Calculated properties

- zinc blende Si0.5Ge0.5 (space group F-43m), substitutional tungsten on the silicon site (WSi), an ordered alloy, net spin 2 μB at charge 0 and 1 μB at charge -1: hybrid DFT (HSE06) (remark: the same atoms are lower as another defect; the spin is unsure; such values missed their lab check) relaxation energy (charge 0, from the geometry of charge -1) 0.05 eV, Huang Rhys factor (charge 0, from the geometry of charge -1) 2.1, effective phonon energy (charge 0, along the 0/-1 configuration coordinate) 24 meV, relaxation energy (charge -1, from the geometry of charge 0) 0.05 eV, Huang Rhys factor (charge -1, from the geometry of charge 0) 2.1, effective phonon energy (charge -1, along the 0/-1 configuration coordinate) 25 meV
- reaction Rh(CH2CHCH2)(CO)2(g) + 3 (CH3)2NNH2(g) → Rh(s) + 3 CH3NCH2(g) + 3 HCN(g) + 2 CO(g) + 11/2 H2(g): ωB97M(2) with measured sublimation enthalpies (remark: the same calculation in ωB97M-V missed its lab check) reaction enthalpy at 298 K 4.34 eV
- a-InGaZnO (In:Ga:Zn = 2:1:2), O atom (neighbours Zn at 1.93 Å (which has 5 O), Zn at 1.95 Å (4 O), Zn at 1.97 Å (4 O)), defect-free, quenched sample 4: DFT (r2SCAN) (remark: not checked against measurements; a learned potential made the glass) initial-state O 1s binding-energy shift (relative to its element's mean in the defect-free film) 0.10 eV
- amorphous InGaZnO4 of low density (5.53 g/cm³), O atom (bonded to 3 In and 1 Ga; 2.68 Å from the defect) at interstitial H (charge -1; as H on metal; nearest metals In at 2.0 Å, In at 2.0 Å, Zn at 2.4 Å, Zn at 2.9 Å and In at 3.1 Å): LAK on r2SCAN geometries (remark: such values missed their lab check; a learned potential made the glass; usually not the lowest form at this charge) quadrupole coupling C_Q of ¹⁷O -2.24 MHz
- RuHCl(CO)3* on Ru(0001): rev-vdW-DF2 (remark: a ligand is bound by another atom than usual; some starts fell apart, so it may be short-lived) longest C-O bond length within the adsorbate 1.24 Å, Ru-O bond length within the adsorbate 2.29 Å, Ru-Cl bond length within the adsorbate 2.52 Å, Ru-H bond length within the adsorbate 1.71 Å
- methylated amorphous SiO2 (a model of SiOCH), with 2.8 Si-CH3 and 1.4 OH per nm², reaction [C8H17O3P]H* + RuO4 → [C8H17O3P]ORuO2(OH)* at a full inhibitor layer of octylphosphonic acid (bound by OctPO3H2 + OH* → PC8H18O3* + H2O; 0.7 per nm²), 1.45 nm² cell, gas at 10 Pa: transition-state theory on r2SCAN+rVV10 (remark: not checked against measurements; one patch of a glass that a learned potential made; the slab may have a lower form; with estimated vibrations) log10 of the net rate per site in s⁻¹, ignoring competing reactions (150 °C) -5.4, log10 of the net rate per site in s⁻¹, ignoring competing reactions (250 °C) -4.3, log10 of the net rate per site in s⁻¹, ignoring competing reactions (350 °C) -3.4
- C2H6 adsorbed on Ir(111), with a quarter layer of O in fcc hollows (2×2), coverage 0.98 per nm², intact: r2SCAN+rVV10 net Bader charge on the adsorbate 0.08 e, work function change on adsorption -0.49 eV
- CH3CN adsorbed on Ni(111): RPBE//rev-vdW-DF2 (remark: the same calculation in rev-vdW-DF2 missed its lab check on binding energies) harmonic free energy of adsorption at 10 Pa (200 °C) 0.70 eV, harmonic free energy of adsorption at 10 Pa (300 °C) 0.96 eV, harmonic free energy of adsorption at 10 Pa (400 °C) 1.21 eV